Crystal	System	Theory	Remark	Result
amorphous HfO2 surface bearing 6.7 OH groups per nm²	reaction O-H* + Ru(EtCp)2 → O-Ru(EtCp)* + EtCpH (Ru(EtCp)2 = bis(ethylcyclopentadienyl)ruthenium) at a full inhibitor layer of acetic acid (bound by AcOH + OH* → C2H3O2* + H2O; 6.7 per nm²), less one molecule per cell,, A = 1.19 nm² per cell	optB88-vdW//r2SCAN+rVV10	not checked against measurements; a surface atom is drawn up, over an unknown barrier; one patch of a glass that a learned potential made; other bonds change too	adsorbed-product state energy with respect to the isolated reactants 0.89 eV; net reaction energy with reactants and products at infinite separation 2.19 eV
bare cubic TaN(100), distorted	etch step CCl4(g) → CCl3 (on 2 Ta) + Cl (on 1 Ta), where the CCl3 is held only through its Cl, with no bond from its C to the surface (CCl4 breaking its C-Cl bond), surface area of 1.54 nm² per cell	rev-vdW-DF2//r2SCAN+rVV10	not checked against measurements; a far lower form of the product probably exists; its electronic state is in doubt; the ideal slab's distortion is peculiar to this cell	ΔE_rxn (separated reactants → product) -3.14 eV
ScHI2* + H* → ScI2* + H2* on Al3Sc(111) (Al/Sc termination)	-	optB88-vdW//rev-vdW-DF2	this method puts whole depositions too far uphill	reaction energy with each species adsorbed separately 0.55 eV
amorphous SiBCN with 8 at.% H (Si28B24N54C8H10 model)	reaction B-C + HF → B-F + H-C of one molecule with one B-C bond, search over bonds of this kind, lowest result	rev-vdW-DF2 on r2SCAN+rVV10 geometries	the same calculation in r2SCAN+rVV10 missed its lab check on reaction energies; the glass is a bond-switching model; this glass's gap and easiest reactions may be those of defects	net reaction energy E_rxn (reference: molecule in vacuum and empty glass matrix, negative values favorable) -2.11 eV
(01-12)-oriented InF3 surface	ligand transfer F* + Hacac → acac* + HF, which hands acac to a top In atom (originally bonded to 6 F), surface area of 1.17 nm² per cell	ωB97M-V//r2SCAN+rVV10	not checked against measurements; the product has a lower form	reaction energy ΔE = E(separated products) − E(separated reactants) 0.24 eV; E_des(product) 1.01 eV
the reaction Co(PF3)2* → Co(PF3)* + PF3* on Al/Co-terminated CoAl(110)	-	rev-vdW-DF2	this method puts whole depositions too far uphill	reaction energy with each species adsorbed separately -0.40 eV
bare Mo(110)	reaction MoO2Cl2 → MoO2Cl* + Cl* at a full inhibitor layer of benzaldehyde (bound by benzaldehyde → C7H5O* + ½ H2; 2.0 per nm²), less one molecule per cell,, 1.54 nm² cell	r2SCAN+rVV10	not checked against measurements	adsorbed-product state energy with respect to the isolated reactants -4.99 eV
clean (0001) facet of Ru	reaction HexSH → C6H13S* + H* (HexSH = hexanethiol), A = 1.01 nm² per cell	RPBE//r2SCAN+rVV10	not checked against measurements	adsorbed-product state energy with respect to the isolated reactants -1.66 eV